r²SCAN-D4//ωB97X-D3(BJ) run on gas-phase dissociative ionization e⁻ + TeH(SiMe3) → Te(SiMe3)⁺ + H + 2 e⁻ (remark: not checked against measurements) finished: 0 K thermochemical threshold energy = 10.58 eV
PBE0-D3(BJ)//ωB97X-D3(BJ) run on gas-phase ion-pair formation e⁻ + Rh(acac)(C2H4)2 → Rh(C2H4)2⁺ + acac⁻ + e⁻, acac: acetylacetonato (remark: not checked against measurements; a ground state's spin is unsure) finished: 0 K thermochemical threshold energy = 7.82 eV
r²SCAN-D4//ωB97X-D3(BJ) run on the gas-phase dissociative electron attachment e⁻ + TeH(NCO) → TeH + NCO⁻ (remark: not checked against measurements) finished: 0 K thermochemical threshold energy = -1.04 eV
ωB97M-V//ωB97X-D3(BJ) run on the gas-phase dissociative electron attachment e⁻ + GeFI3 → GeI3⁻ + F (remark: not checked against measurements) finished: 0 K thermochemical threshold energy = 0.96 eV
ωB97M-V//ωB97X-D3(BJ) run on F-atom loss on electron ionization of gaseous WHF4 (products: WHF3⁺ + F + 2 e⁻) (remark: not checked against measurements) finished: 0 K thermochemical threshold energy = 13.55 eV
B2GP-PLYP-D3(BJ)//ωB97X-D3(BJ) run on electron ionization of gaseous Mo(CO)(NH3) with neutral loss of Mo(NH3) to leave CO⁺ and 2 free electrons (remark: not checked against measurements; a ground state's spin is unsure) finished: 0 K thermochemical threshold energy = 15.37 eV
B2GP-PLYP-D3(BJ)//ωB97X-D3(BJ) run on gas-phase dissociative electron attachment e⁻ + tBu-dad → (CH3)2CNCHCHNC(CH3)3⁻ + CH3, parent molecule: 1,4-di-tert-butyl-1,4-diazabutadiene (remark: not checked against measurements) finished: 0 K thermochemical threshold energy = 1.55 eV
B2GP-PLYP-D3(BJ)//ωB97X-D3(BJ) run on gas-phase dissociative electron attachment e⁻ + PCl2(NHtBu) → PCl(NHtBu) + Cl⁻ (remark: not checked against measurements) finished: 0 K thermochemical threshold energy = -0.11 eV